DFT results

A surface Co atom (bonded to H and 7 Si, and to C of the adsorbate; 0.4 Å below the adsorbate-free surface's top heavy atom) beside intact adsorbed MgCp2 on bare CoSi2(111), ending in a Si-Co-Si trilayer (coverage 0.91 per nm²) was studied in PBEsol ΔSCF on r²SCAN+rVV10 geometries (remark: its lab check passed, but had no case like this; partly dissociated, with a bond stretched by over 18%), where its Co 2p3/2 relative binding energy (substrate line set to zero) equals -0.09 eV. A surface Co atom (bonded to H and 9 Co, and to S of the adsorbate; 0.2 Å above the adsorbate-free surface's top heavy atom) beside reacted MeSH (split into CH3S (on Co) and H (on Co)) on pristine Co(0001) (surface coverage 1.19 nm⁻²) was studied in PBEsol ΔSCF on r²SCAN+rVV10 geometries (remark: its lab check passed, but had no case like this; other products may be lower; about the mean of a spin-split line), where its Co 2p3/2 relative binding energy (substrate line set to zero) equals -0.15 eV.